Simulation summary

We ran r²SCAN on BaGaH5 (Pmn21) and found that its enthalpy of formation is -0.3 eV/atom. We ran GGA-PBE on Mo2H3 (P-3m1) and found that its enthalpy of formation is 0.0 eV/atom. When LiIn2SbO6 (No. 31) is calculated with r²SCAN, the enthalpy of formation is -1.9 eV/atom. When Hg2NbCl7 (No. 119) is calculated with r2SCAN+rVV10, the enthalpy of formation is -1.2 eV/atom.